DFT results

Q: What does r²SCAN give for cubic SnPtNb6 (space group Pm-3)?
A: The density of states at the Fermi level is 1.33 per eV per atom.

Q: What does r²SCAN give for monoclinic Rh3Co2 (space group C2/m)?
A: The elastic tensor component C46 is 39.4 GPa.

Task: estimate the r2SCAN+U+rVV10 result for monoclinic CrAgCsCl6 (space group C2).
Answer: per-atom electron population of the occupied Cs(5p) states 6.0, occupied Cs 5p band center relative to the valence band maximum -6.73 eV, per-atom electron population of the occupied Ag(4d) states 9.5, occupied Ag 4d band center relative to the valence band maximum -3.01 eV, per-atom electron population of the occupied Cr(3d) states 4.4 and occupied Cr 3d band center relative to the valence band maximum -2.36 eV

Task: estimate the r²SCAN result for La2Ga3Al2 (space group Cmcm).
Answer: zz component of the Al electric-field-gradient tensor in its principal axis system -1.01 ×10²¹ V/m², Al quadrupolar asymmetry parameter ηQ 0.14, abs(CQ) for Al 3.59 MHz and max. NQR freq. (Al) 1.07 MHz